When NiAg2Cu4 (space group Cm) is calculated with DFT (r2SCAN), the average nearest-neighbor distance around Cu (CN = 12) is 2.638 Å.